Calculated properties

r²SCAN predicts that CsRb4 (space group #12) has a volume of 99.7 Å³ per atom.